[DFT-HSE06] Sn6SiGe3 (R3m): cell volume per atom = 29.6 Å3/atom
[DFT-PBEsol] Al6AsP3Sb2 (P1): K0 = 71 GPa
[DFT-r2SCAN] SnPbGe3Si3 (Pm): d_min(Pb–first shell) = 2.663 Å, distance from Pb to its farthest first-shell neighbor = 2.825 Å
[DFT-PBEsol] GaPbTi2Zr2 (I4mm): isotropic aggregate VS = 2.527 km/s, Debye characteristic temperature from elastic data = 311.8 K
[DFT (LDA)] GaCl2I (C2/m), pressure: 3 GPa: cell volume per atom = 26.1 Å3/atom
[BEEF-vdW] PtIr3 (P4/mmm): near-Fermi-level density of states (DOS, window half-width ≈ 0.2 eV) = 1.136 states/eV per atom, mean Fermi speed = 4.611 10⁵ m/s
[DFT (LDA)] NaLi2TaSSe3 (Cm) (remark: doubtful: it includes the strain energy of another functional's geometry): energy of mixing ΔE_mix (reference states: Li3TaSSe3 and Na3TaSSe3, both in space group R3m) = -3.637 meV atom⁻¹
[PET-OMat-S (machine-learned potential)] NbW (Pm-3m): total-energy difference E − E_Cmmm = 12.13 meV atom⁻¹
[DFT-HSE06] half-Heusler PtTiGe, uniaxially strained by +1.5% along [110], zero transverse strain: calculated bandgap energy = 1.54 eV
[DFT (LDA)] MgAgInGa (Cm): near-Fermi-level density of states (DOS, window half-width ≈ 0.2 eV) = 0.278 states/eV per atom, mean Fermi speed = 9.835 10⁵ m/s
[DFT-r2SCAN] Fe4MoSc (F-43m) (remark: doubtful; without LO-TO splitting): highest-frequency Γ mode without LO–TO splitting = 383 1/cm
[r2SCAN-L] Ag3RuY4 (P4/mmm): formation enthalpy = -0.32 eV per atom
[DFT-PBEsol] InCdNO (Pmc2_1), lattice parameters set to ZnInNO values: lowest zone-center optical phonon frequency (negative if imaginary) = 22.60 1/cm
[LAK] Al3PtRh2 (P4/mmm): near-Fermi-level density of states (DOS, window half-width ≈ 0.2 eV) = 0.417 states/eV per atom
[PBEsol+SOC] Ga2Ni9Ge (P-3m1): magnetic moment = 0.14 μB per atom
[r2SCAN+rVV10] ordered TlCl0.4Br0.6 (C2/m): formation enthalpy = -1.12 eV per atom
[WC] ZnPd3 (Pm-3m), (001)-plane biaxial strain: +1.5%: near-Fermi-level density of states (DOS, window half-width ≈ 0.2 eV) = 1.022 states/eV per atom, mean Fermi speed = 3.542 10⁵ m/s, strain energy per atom = 1.661 meV atom⁻¹, mean biaxial stress (tension positive) = 1.065 GPa
[DFT-PBEsol] Mg7S2Se3Te2 (R3m) (remark: doubtful): mean clamped-ion dielectric constant = 4.945, direction-averaged n(0) = 2.224
[BEEF-vdW] InAt3 (C2/m): effective mass of electrons = 0.22 m₀
[DFT-PBEsol] Sr2KO6I (R-3), (11-20)-plane biaxial strain: +1.5% (remark: without LO-TO splitting): highest-frequency Γ mode without LO–TO splitting = 687 1/cm
[DFT-r2SCAN] Ga2BP3 (Cmc2_1), uniaxially strained by +1.5% along [010], zero transverse strain: calculated smallest direct gap = 1.628 eV
[PET-OMAD-S+D3(BJ) (machine-learned potential)] ordered WS0.75Se1.25 (P3m1): cell volume per atom = 17.9 Å3/atom
[DFT-HSE06] RuMnYSi2 (I-4m2): magnetic moment = 0.59 μB per atom
[DFT-PBEsol] SrMgRh2Ge2 (P-3m1): formation enthalpy = -0.69 eV per atom
[PET-OMAD-S (machine-learned potential)] ordered HgSe0.5Te0.5 (P3m1), +1.5% [1-100] uniaxial strain: strain energy per atom = 0.780 meV atom⁻¹, stress along the uniaxial loading direction (positive for tension) = 0.525 GPa
[HISS] Ga2PtRh3 (P2/m): lowest zone-center optical phonon frequency (negative if imaginary) = 71.68 1/cm
[DFT (LDA)] VMoS2Se2 (P3m1), pressure: 2 GPa: magnetic moment = 0.07 μB per atom
[DFT-PBEsol] Ta4NiIr7 (C2/m), -1% biaxial strain in the (001) plane: cell volume per atom = 14.6 Å3/atom
[DFT-r2SCAN] ordered Ga0.6Al0.4P (Imm2): ρ_calc = 3.405 g/cm3, average nearest-neighbor distance = 2.363 Å, unit-cell edge length a = 3.865 Å, lattice constant b = 19.31 Å, lattice parameter c = 5.461 Å, average of the 4 shortest interatomic distances from the P site = 2.366 Å
[DFT-r2SCAN] CaCsH2F (P4/mmm): total (electronic + ionic) dielectric constant = 8.2
[DFT-PBEsol] aluminum monotelluride (Fm-3m): near-Fermi-level density of states (DOS, window half-width ≈ 0.2 eV) = 0.436 states/eV per atom, mean Fermi speed = 10.03 10⁵ m/s
[DFT-PBEsol] In3BP4 (Pmm2): harmonic mean of the directional hole effective masses = 0.141 m₀, G_Hill = 39.29 GPa, isotropic Young's modulus in the Voigt–Reuss–Hill (VRH) scheme = 100.8 GPa, Poisson's ratio from the Hill-averaged bulk and shear moduli = 0.283, polycrystalline longitudinal sound velocity = 5.265 km/s